amorphous InGaZnO4 surface bearing 6.9 OH groups per nm², reaction O-H* + HfCl4 → O-HfCl3* + HCl at a full inhibitor layer of butanethiol (bound by BuSH + OH* → C4H9S* + H2O; 5.2 per nm²), 1.16 nm² cell; r2SCAN+rVV10 (remark: not checked against measurements; a higher saddle may lie on the way; from a constrained structure, not a true saddle; one patch of a glass that a learned potential made; the slab has a lower form; the true top may be higher); E_TS − E(separated reactants): 0.62 eV; activation energy from the adsorbed state: 1.14 eV; TS energy on the inhibited surface relative to that on the uninhibited surface, each at its best site: 2.45 eV
near-interface oxygen vacancy in a-HfO2/a-InGa3Zn2O8, 0.2 Å into the amorphous HfO2 from interface 1, total charge 0, reaction: the O vacancy + H2 → 2 H on its cations; RPBE (remark: one path at one site in one model; not checked against measurements); transition-state energy, E_TS, with the bare neutral site and H2 in the gas phase as the energy zero: 1.81 eV
Cu (Fm-3m), migration of the fluorine interstitial, at the highest saddle for diffusion in three dimensions, F next to 4 Cu; r²SCAN; vibrational quantum of F for the lower of two modes orthogonal to the reaction coordinate (rigid host): 52 meV; vibrational quantum of F for the higher of two modes orthogonal to the reaction coordinate (rigid host): 52 meV
Ir (Fm-3m), vacancy on the Ir sublattice at the (111) intrinsic SF; PBEsol on r2SCAN geometries (remark: not checked against measurements); E_seg at the site nearest the fault plane, negative for binding: -0.414 eV
Ca-doped monoclinic HfO2 (P21/c) with Ca on 3.12% of cation sites and charge-compensating vacancies on 1.56% of O sites, clamped to the polar phase's (111) plane at +2% biaxial strain, in its own lowest orientation, one quasi-random Hf31CaO63 cell; r2SCAN+rVV10 (remark: not checked against measurements); relative energy (polar Pca2_1 film = 0): -9.1 meV per formula unit
a-Ir65N35, melt-quenched; LDA on PBEsol geometries (remark: some light atoms bonded to each other; partly a metal with trapped N2 molecules; its elements have begun to separate, so it may depend on the cell's size; not fully relaxed; a learned potential made the glass); density of states at the Fermi level: 0.72 states/(eV atom)
a Si dangling bond (backed by two Si and one Ge) near the interface of nitrided SiO2 on Si0.75Ge0.25(110) strained to Si, 0.6 Å into the Si0.75Ge0.25 from interface 1, total charge 0, reaction: Si• + H2 → Si-H + H; HISS (remark: one path at one site in one model; the released atom ends up bonded, not free; an end point may not be fully relaxed; more than one step, with one saddle converged; the same calculation in HSE06 missed its lab check); activation energy of the forward reaction: 1.03 eV
bare TiN(100), MoCl5 adsorbed on a full inhibitor layer of pyrrole (bound by pyrrole → C4H4N* + ½ H2; 3.9 per nm²), less one molecule per cell,, 1.78 nm² cell; rev-vdW-DF2//r2SCAN+rVV10 (remark: not checked against measurements); ΔE_ads for the molecularly adsorbed state (negative = stable): -2.10 eV